DFT results

Task: estimate the HSE06 on r2SCAN geometries result for the 24 In atoms in low-density non-crystalline InGaZnO₄ (mass density 4.75 g/cm³) (no defects, quench #7) (remark: such values missed their lab check, which had only other elements; a learned potential made the glass).
Answer: average absolute nuclear quadrupole coupling constant C_Q of ¹¹⁵In across all sites 244 MHz, average absolute nuclear quadrupole coupling constant (C_Q) of ¹¹⁵In for the 17 sites with 5-fold oxygen coordination 242 MHz and average absolute nuclear quadrupole coupling constant (C_Q) of ¹¹⁵In for the 5 sites with 6-fold oxygen coordination 195 MHz